{"formula": "MgSiPAs", "case": "(010) film, about 8 Å thick ({110} on the underlying tetragonal axes), with Sb for the outermost As", "xc": "PBEsol", "EA [eV]": 4.28}
{"formula": "CaGe2O5", "sg": "P-1", "case": "hydrogen at the oxygen position (H_O) (site 1 of 5), site fraction 1/20", "xc": "r2SCAN", "lattice constant a [angstrom]": 5.455, "b [angstrom]": 5.578, "lattice parameter c [angstrom]": 6.917, "average distance from the dopant site to its 2 nearest neighbors [angstrom]": 1.849, "lattice volume change on a per-atom basis [%]": 1.649}
{"formula": "AlCu2Co2 (10-11)", "sg": "R-3m", "case": "6.6 Å thick", "xc": "HSE06", "theoretical E_gap [eV]": 0.00}
{"formula": "Cd2GeSe4", "sg": "I-4", "case": "neutral Cd-on-Ge antisite, 35-atom cell", "xc": "DD-r²SCANH", "remark": "doubtful: the run may have ended in a false, metastable or unconverged electronic or spin state", "theoretical largest E_g near the Fermi energy [eV]": 1.751, "theoretical occupied-unoccupied gap [eV]": 0.000, "total magnetization of the cell [μ_B]": 0.250, "maximum site-projected spin moment [μ_B]": 0.034}
{"formula": "CuCd2P2O8 (001)", "sg": "P-1", "case": "6.5 Å thick", "xc": "HSE06", "average distance from each atom to its closest neighbor [angstrom]": 1.658, "extent of the slab's atomic coordinates along the surface normal [angstrom]": 4.622, "shortest nearest-neighbor distance [angstrom]": 1.517}
{"formula": "SnCdPAs", "sg": "I2_12_12_1", "case": "silicon at the arsenic position (Si_As), site fraction 1/10", "xc": "PBEsol", "remark": "doubtful: it relaxed to a cell whose proportions differ from the given one's by over 8%", "ΔE_sub [eV]": 1.24}
{"formula": "La3AlO", "sg": "Cmcm", "case": "(100) surface, 3.8 Å film", "xc": "PBEsol", "workfunction [eV]": 2.35}
{"formula": "GaPd2Ca2", "sg": "C2/c", "xc": "HSE06", "theoretical E_gap [eV]": 0.00}